| crystal | case | method | remark | calculated mean position of the minority-spin Se p level in the band gap with respect to the valence band top [eV] | calculated E − E_V at the bottom of the minority-spin Se p gap level [eV] | calculated top of the minority-spin Se p level in the gap above the valence band edge [eV] | occupancy of the minority-spin in-gap Se p level [%] | share on Se of the minority-spin Se p level in the gap [%] |
|---|---|---|---|---|---|---|---|---|
| β-Ga₂O₃ (C2/m) with substitutional Se_Ga at a concentration of 1.6×10²¹ cm⁻³ (4.17% of Ga sites) | periodic array of neutral dopants, site beside 4 O, at the undoped r2SCAN lattice, site symmetry m, no spin-orbit coupling | TASK on r²SCAN geometries | not checked against measurements; another form is close in energy, and other methods may prefer it | 3.34 | 3.31 | 3.37 | 0.0 | 54 |